First-principles data

rock-salt BrRb [Fm-3m] by PBE+D3 (remark: doubtful: it includes the strain energy of another functional's geometry) -> formation energy -2.35 eV/atom [expt.: formation enthalpy = -95.9 kcal/mol (single crystal, 298 K)]
triclinic AlGa4In2O12Sc [P1] by PBE -> formation energy -2.03 eV/atom
tetragonal HfO8SiTiZr [I-4m2] by MS2 (remark: doubtful: it includes the strain energy of another functional's geometry) -> formation energy -3.19 eV/atom
monoclinic Al6As3PSb2 [C2] by PET-OMat-S (machine-learned potential) -> formation energy -0.36 eV/atom
2H-S2Sn [P-3m1], nanosheet, 1L by MACE-MPA-0+D3(BJ) (machine-learned potential) -> formation energy -0.46 eV/atom
tetragonal HfO6Sr2Ti [I4/m] by PBEsol (remark: doubtful: it includes the strain energy of another functional's geometry) -> formation energy -3.31 eV/atom
In3Sb3SeTe8 [Cm] by MACE-MPA-0+D3(BJ) (machine-learned potential) -> formation energy -0.23 eV/atom
orthorhombic GaInSeTe [Ima2] by RPBE (remark: doubtful: it includes the strain energy of another functional's geometry) -> formation energy -0.33 eV/atom
A-type O3Sc2 by PBEsol -> formation energy -3.55 eV/atom [expt.: O3Sc2 (Ia-3): formation enthalpy = -1908.7 kJ/mol (298 K)]
monoclinic Al2NbO8Ta [Cm] by r2SCAN -> formation energy -2.90 eV/atom
trigonal Al3Cu2 [P-3m1] by PBE -> formation energy -0.16 eV/atom
monoclinic Se4SnTi [P2/m] by PBE+D3(BJ) -> formation energy -0.68 eV/atom